With r2SCAN meta-GGA, we obtain for Zn<sub>4</sub>AuPd<sub>3</sub>Sr<sub>2</sub> in P-4m2 a nearest neighbours (Pd–Zn) of 2.52 Å, a nearest neighbours (Au–Zn) of 2.59 Å and a nearest neighbours (Sr–Pd) of 3.36 Å.

Calculations on Au<sub>3</sub>AgCa<sub>2</sub> in Cm with r2SCAN meta-GGA yield a nearest neighbours (Ag–Au) of 2.71 Å, a nearest neighbours (Au–Au) of 2.73 Å and a nearest neighbours (Ca–Au) of 3.13 Å.

With r2SCAN+U+rVV10, we obtain for CrTl<sub>3</sub>Rb<sub>3</sub>Br<sub>8</sub> in C2/m a nearest neighbours (Cr–Br) of 2.60 Å, a nearest neighbours (Tl–Br) of 3.28 Å and a nearest neighbours (Rb–Br) of 3.34 Å.

With r2SCAN+U, we obtain for LiSrLa3MnO8 in Amm2 a nearest neighbours (Mn–O) of 1.85 Å, a nearest neighbours (Li–O) of 1.96 Å, a nearest neighbours (La–O) of 2.28 Å and a nearest neighbours (Sr–O) of 2.55 Å.

Calculations on WCu<sub>3</sub>Te<sub>4</sub> in P-43m with r2SCAN+rVV10 yield a nearest neighbours (Cu–Te) of 2.56 Å and a nearest neighbours (W–Te) of 2.63 Å.

Calculations on SnNiBi<sub>2</sub>O<sub>6</sub> in P2<sub>1</sub>/c with r2SCAN+U yield a nearest neighbours (Sn–O) of 2.07 Å, a nearest neighbours (Ni–O) of 2.09 Å and a nearest neighbours (Bi–O) of 2.24 Å.

Calculations on SnAl<sub>2</sub>Au<sub>4</sub> in R-3m with r2SCAN meta-GGA yield a nearest neighbours (Au–Al) of 2.54 Å and a nearest neighbours (Au–Sn) of 2.75 Å.

With r2SCAN+U, we obtain for V<sub>2</sub>Mn<sub>2</sub>SrO<sub>8</sub> in I4<sub>1</sub>cd a nearest neighbours (V–O) of 1.69 Å, a nearest neighbours (Mn–O) of 2.09 Å and a nearest neighbours (Sr–O) of 2.61 Å.

Calculations on CuC<sub>6</sub>O<sub>4</sub>N<sub>8</sub>H<sub>4</sub> in P-1 with r2SCAN+rVV10 yield a nearest neighbours (C–H) of 1.08 Å, a nearest neighbours (C–N) of 1.16 Å, a nearest neighbours (O–N) of 1.22 Å and a nearest neighbours (Cu–N) of 1.94 Å.

With r2SCAN meta-GGA, we obtain for CuRhSr in Imma a nearest neighbours (Cu–Cu) of 2.64 Å, a nearest neighbours (Rh–Cu) of 2.69 Å and a nearest neighbours (Sr–Rh) of 3.13 Å.

Calculations on Nb<sub>3</sub>CP in Cmcm with r2SCAN meta-GGA yield a nearest neighbours (Nb–C) of 2.14 Å and a nearest neighbours (Nb–P) of 2.48 Å.

With r2SCAN+U, we obtain for PuTl<sub>2</sub>Cl<sub>6</sub> in P2<sub>1</sub>/c a nearest neighbours (Pu–Cl) of 2.60 Å and a nearest neighbours (Tl–Cl) of 3.24 Å.

With r2SCAN meta-GGA, we obtain for GaAuAg<sub>4</sub> in Amm2 a nearest neighbours (Ag–Ga) of 2.83 Å, a nearest neighbours (Ag–Ag) of 2.84 Å and a nearest neighbours (Ag–Au) of 2.89 Å.

Calculations on CoNi<sub>2</sub>Se<sub>4</sub> in Imma with r2SCAN meta-GGA yield a nearest neighbours (Ni–Se) of 2.28 Å and a nearest neighbours (Co–Se) of 2.37 Å.

Calculations on KAg<sub>2</sub>Se<sub>2</sub>O<sub>6</sub> in P-1 with r2SCAN meta-GGA yield a nearest neighbours (Se–O) of 1.67 Å, a nearest neighbours (Ag–O) of 2.26 Å and a nearest neighbours (K–O) of 2.57 Å.

With r2SCAN meta-GGA, we obtain for Ag<sub>5</sub>PdY<sub>6</sub> in Cmmm a nearest neighbours (Y–Pd) of 3.06 Å and a nearest neighbours (Y–Ag) of 3.09 Å.

Calculations on C<sub>12</sub>H<sub>16</sub>CuN<sub>4</sub>O<sub>4</sub> in P2<sub>1</sub>/c with r2SCAN+rVV10 yield a nearest neighbours (H–C) of 1.08 Å, a nearest neighbours (C–O) of 1.24 Å, a nearest neighbours (N–C) of 1.32 Å and a nearest neighbours (Cu–O) of 1.98 Å.

With r2SCAN meta-GGA, we obtain for Cu<sub>3</sub>NiY<sub>4</sub> in Pmm2 a nearest neighbours (Cu–Cu) of 2.63 Å, a nearest neighbours (Ni–Cu) of 2.64 Å, a nearest neighbours (Y–Ni) of 2.80 Å and a nearest neighbours (Y–Cu) of 2.82 Å.

Calculations on Sn<sub>3</sub>GaPt<sub>4</sub>Ba<sub>2</sub> in P-4m2 with r2SCAN meta-GGA yield a nearest neighbours (Pt–Ga) of 2.68 Å, a nearest neighbours (Pt–Sn) of 2.68 Å and a nearest neighbours (Ba–Ga) of 3.54 Å.

With r2SCAN meta-GGA, we obtain for RhMgLa<sub>2</sub>Sr in P4/mmm a nearest neighbours (Mg–Rh) of 2.75 Å, a nearest neighbours (La–Rh) of 2.78 Å and a nearest neighbours (Sr–La) of 3.91 Å.

Calculations on Ni<sub>4</sub>YCaSi<sub>4</sub> in P4/mmm with r2SCAN meta-GGA yield a nearest neighbours (Ni–Si) of 2.29 Å, a nearest neighbours (Y–Si) of 3.05 Å and a nearest neighbours (Ca–Si) of 3.07 Å.

Calculations on Fe<sub>2</sub>SrAsN in Cmcm with r2SCAN meta-GGA yield a nearest neighbours (Fe–N) of 1.84 Å, a nearest neighbours (Fe–As) of 2.51 Å and a nearest neighbours (Sr–N) of 2.69 Å.

With r2SCAN meta-GGA, we obtain for PtNi<sub>2</sub>Ti<sub>2</sub> in P4/mbm a nearest neighbours (Ti–Ni) of 2.40 Å and a nearest neighbours (Ni–Pt) of 2.68 Å.

With r2SCAN meta-GGA, we obtain for Ba3AuGa in C2/m a nearest neighbours (Ga–Ga) of 2.54 Å, a nearest neighbours (Ba–Au) of 3.32 Å and a nearest neighbours (Ba–Ga) of 3.37 Å.